r2SCAN run on ordered Cs2Cd0.5Hg0.5Br (No. 38) finished: theoretical density = 4.026 g/cc, average nearest-neighbor distance = 3.451 Å, lattice parameter a = 5.211 Å, lattice parameter b = 5.269 Å, unit cell dimension c = 30.17 Å, mean nearest-neighbour (NN) distance of mercury for a coordination number of 2 = 2.922 Å
LDA (VWN) run on ZrRu4Si3 (No. 123), fixed ZrRu4Al3 cell finished: DOS within ~0.2 eV of EF = 0.239 states/eV per atom
PET-OMat-S (machine-learned potential) run on TaPtGe (No. 11) finished: shear modulus (VRH average) = 58.05 GPa, VRH Young's modulus = 156.0 GPa, ν (Hill average) = 0.344, isotropic aggregate VP = 4.032 km/s, vt (polycrystal) = 1.967 km/s, ΘD (elastic) = 258.1 K
WC run on HgInPSe (R3m) finished: cell volume per atom = 27.0 A^3/atom
MACE-MPA-0 (machine-learned potential) run on LaAlSn (P-6m2) finished: cell volume per atom = 26.8 A^3/atom
PBEsol run on Sr2Ca2Mg2P2BiSb (No. 8) finished: heat of formation = -0.98 eV/atom
DD-RSH-CAM run on VCoSi (F-43m), +2.4% biaxial strain in the (001) plane finished: computed electronic band gap = 1.14 eV
HISS run on Ta2Si (No. 140) finished: DOS within ~0.2 eV of EF = 0.345 states/eV per atom
r2SCAN+D3(BJ) run on ordered Zr0.5Ti0.5Br4 (No. 3) finished: heat of formation = -1.69 eV/atom
PBEsol run on GaSnSb (No. 164) finished: ΘD (elastic) = 219.1 K
HSE06 run on YCuSe2 (No. 156) finished: heat of formation = -1.47 eV/atom
PBEsol run on Ga4AsSb3 (Pmm2), on the lattice of In4AsSb3 finished: min. optical phonon freq. at Γ (imag. as negative) = 54.89 cm⁻¹